Formula; Space group; System; Functional; Result
hexagonal Ge2Sb2Te5; P-3m1; -; r²SCAN+rVV10; "shear modulus G 21 GPa; modulus of elasticity 52 GPa"
PtSe; P4₂/mmc, tetragonal; -; DD-RSH-CAM with spin-orbit coupling; computed DD-RSH-CAM minimum direct gap minus fundamental gap 0.18 eV
CaMg₈; I4/mmm, tetragonal; -; r2SCAN meta-GGA; volume 24 Å3/atom
CaZr2Ir2; I4/mmm; (001) surface, slab: large; the study of adsorption in BEEF-vdW (on RPBE's structures); Bayesian error estimate σ for the adsorption energy of hydrogen (BEEF-vdW) 0.08 eV